Calculated properties

Formula  System  Method  Remark  Outward kinetic energy left to the fragment of 1 Si, 1 N, 2 H and 1 O once it has escaped (estimated after a recoil of 21.47 eV) [eV]  Outward kinetic energy left to the fragment of 1 Si, 1 N, 2 H and 1 O once it has escaped (estimated after a recoil of 24.34 eV) [eV]
a-Si2N2O bearing 1.7 NH2, 3.4 OH and 3.4 NH per nm²  recoil ejection of Si(OH) from the surface, kick along the outward normal to the group Si(OH) as a whole, which has 1 Si-O and 2 Si-N bonds to the surface and whose Si lies 2.26 Å below the highest atom, 1.18 nm² cell at 0 K  r²SCAN molecular dynamics  not checked against measurements; a learned potential made the glass  1.77  5.06